DD-RSH-CAM with spin-orbit coupling gives Na2BaBi3TcO13 in P-3 a calculated energy by which the lowest direct gap exceeds the band gap with the DD-RSH-CAM functional of 0.04 eV.